* NiAs-type BiNi: r2SCAN+rVV10 electronic DOS in a window of about ±0.2 eV centered on the Fermi energy 0.633 states/eV per atom, mean carrier speed at the Fermi energy 6.029 10⁵ m/s